When Sb substituting for Ti in TiS2 (I41/amd) (1 in 8) is calculated with SCAN+rVV10, the substitution energy is 4.24 eV. We ran PET-OMAD-S (machine-learned potential) on Ga at the Al position (Ga_Al) (site 6 of 6) in Al6AsN2P3 (Cm, no. 8) (on 1 of 18 sublattice sites) and found that its substitution energy is 0.69 eV. We ran r2SCAN+SOC on Y at the Pb position (Y_Pb) in rock-salt PbSe (Fm-3m, no. 225) (on 1 of 16 sublattice sites) (remark: doubtful) and found that its substitution energy is -3.44 eV. We ran PET-OMAD-S (machine-learned potential) on Ga substituting for In (site 2 of 4) in In7P5As2 (I-4m2) (1 in 14) and found that its substitution energy is -0.23 eV. When Ta at the Hf position (Ta_Hf) in Hf2Ir9Zr (P4/mmm, no. 123) (on 1 of 4 sublattice sites) is calculated with HSE06, the substitution energy is 0.03 eV. We ran LDA on Zn at the Ga position (Zn_Ga) (site 1 of 4) in AlAsGa2Sb2 (Pm, no. 6) (on 1 of 8 sublattice sites) (remark: doubtful: it includes the strain energy of another functional's geometry) and found that its substitution energy is 0.53 eV. We ran HSE06 on S at the P position (S_P) (site 3 of 4) in ordered Ga0.4Al0.6P0.8Sb0.2 (Imm2, no. 44) (on 1 of 12 sublattice sites) (remark: doubtful: it includes the strain energy of another functional's geometry) and found that its substitution energy is 0.67 eV. When Tl at the Sn position (Tl_Sn) (2-fold site) in InSbSe5Sn2 (P2_1, no. 4) (on 1 of 8 sublattice sites) is calculated with r2SCAN+rVV10, the substitution energy is 0.14 eV. When B at the C position (B_C) in AlCSc2Zr (P4/mmm, no. 123) (on 1 of 6 sublattice sites) is calculated with HSE06, the substitution energy is 1.27 eV. We ran vdW-DF3-opt1 on Ti at the Pd position (Ti_Pd) (site 2 of 2) in D022 NbPd3 (on 1 of 27 sublattice sites) (remark: doubtful: it includes the strain energy of another functional's geometry) and found that its substitution energy is 0.67 eV. We ran TM on Sb at the Te position (Sb_Te) (site 3 of 5) in triclinic IrTe2 (on 1 of 30 sublattice sites) (remark: doubtful: it includes the strain energy of another functional's geometry) and found that its substitution energy is 0.22 eV. When Sc substituting for In in InTe (Fm-3m) (1 in 16) is calculated with r²SCAN, the substitution energy is -2.07 eV. When Sn substituting for In in Pt8In2P (Cmmm) (1 in 6) is calculated with vdW-DF2 (remark: doubtful: it includes the strain energy of another functional's geometry), the substitution energy is 0.23 eV. When Pd at the Cu position (Pd_Cu) in chalcopyrite BCuS2 (on 1 of 8 sublattice sites) is calculated with r²SCAN, the substitution energy is 1.09 eV. We ran SevenNet-l3i5 (machine-learned potential) on Mn substituting for Hf in Hf2AlGe4 (P-4m2) (1 in 8) and found that its substitution energy is 2.05 eV. When Co at the Fe position (Co_Fe) in FeNb3Zr2 (R-3m, no. 166) (on 1 of 4 sublattice sites) is calculated with PET-OMat-S (machine-learned potential), the substitution energy is -0.09 eV.